First-principles data

With PET-OMat-S (machine-learned potential), we obtain for MnRuP2 in P21/m a ΔH$_{f}$ of -0.6 eV atom⁻¹.

Calculations on a sheet of AlN in P-6m2 (1 layer) with PET-OMat-S (machine-learned potential) (remark: doubtful: it includes the strain energy of another functional's geometry) yield a ΔH$_{f}$ of -0.9 eV atom⁻¹.

Calculations on Bi$_{2}$Sb$_{2}$SeTe$_{5}$ in Cm, No. 8 with LDA (remark: doubtful: it includes the strain energy of another functional's geometry) yield a ΔH$_{f}$ of -0.2 eV atom⁻¹.

With MACE-MPA-0+D3(BJ) (machine-learned potential), we obtain for ZnSiN2 in P3m1 a ΔH$_{f}$ of -0.6 eV atom⁻¹.

With LDA, we obtain for ilmenite-type LiNbO3 in R-3 a ΔH$_{f}$ of -2.9 eV atom⁻¹. Experiment gives LiNbO3 (hexagonal, R3c) a formation enthalpy of -1365.2 kJ/mol (298 K).

Calculations on zirconium lead oxide (ZrPbO$_{4}$) in I4$_{1}$/amd, No. 141 with SevenNet-l3i5 (machine-learned potential) yield a ΔH$_{f}$ of -1.9 eV atom⁻¹.

Calculations on As$_{2}$Ge$_{3}$P$_{4}$Si$_{3}$ in Cm, No. 8 with LDA (remark: doubtful: it includes the strain energy of another functional's geometry) yield a ΔH$_{f}$ of 0.0 eV atom⁻¹.

With PET-MAD-S 1.6 (machine-learned potential), we obtain for HfNbV$_{4}$ intermetallic in R-3m, No. 166 a ΔH$_{f}$ of 0.0 eV atom⁻¹.

With GGA-PBEsol, we obtain for Cd$_{5}$PbS$_{5}$Te in Cm, No. 8 a ΔH$_{f}$ of -0.5 eV atom⁻¹.

With SevenNet-0 (machine-learned potential), we obtain for CoNiGeSi in P21/m a ΔH$_{f}$ of -0.4 eV atom⁻¹.

Calculations on Sc2O3 in R-3c with GGA-PBE (remark: doubtful: it includes the strain energy of another functional's geometry) yield a ΔH$_{f}$ of -3.5 eV atom⁻¹. Measurements on Sc2O3 (Ia-3) find a formation enthalpy of -455.4 kcal/mol (298 K).

Calculations on wurtzite InAs in P63mc with MACE-MPA-0+D3(BJ) (machine-learned potential) yield a ΔH$_{f}$ of -0.2 eV atom⁻¹. In the lab, InAs (F-43m) shows a formation enthalpy of -58.6 kJ/mol, or -0.304 eV/atom (298 K).

Calculations on Fe$_{3}$Sn intermetallic in Fm-3m, No. 225 with SevenNet-0 (machine-learned potential) yield a ΔH$_{f}$ of 0.1 eV atom⁻¹.

Calculations on Cs$_{2}$AgBi intermetallic in Cmcm, No. 63 with PBE+D3(BJ) yield a ΔH$_{f}$ of -0.4 eV atom⁻¹.

With r2SCAN+rVV10, we obtain for anatase titanium(IV) oxide (remark: doubtful: it includes the strain energy of another functional's geometry) a ΔH$_{f}$ of -3.4 eV atom⁻¹. Experimentally, it has a formation enthalpy of -3.246 eV/atom (anatase, 298 K).

With GGA-PBEsol, we obtain for AgCs$_{5}$S$_{2}$Se in Cm, No. 8 (remark: doubtful: it includes the strain energy of another functional's geometry) a ΔH$_{f}$ of -0.8 eV atom⁻¹.